## θ-aluminium oxide [C2/m], Si_Al-V_O associate, charge 0, spin 1/2, on the Al site with 4 O at a mean 1.77 Å and the O site with 3 Al at a mean 1.79 Å, about C1 symmetry, nucleus: O with 3 Al at 1.75 to 1.88 Å, 1.87 Å from the atom with the most spin
hybrid DFT (HSE06) results
smallest-magnitude principal value of the ¹⁷O hyperfine tensor: -39.0 MHz
intermediate-magnitude principal value of the ¹⁷O hyperfine tensor: -39.0 MHz
¹⁷O HFC principal value Aii (greatest in magnitude): -59.4 MHz
core-polarization contribution to the ¹⁷O isotropic hyperfine coupling constant: 4.78 MHz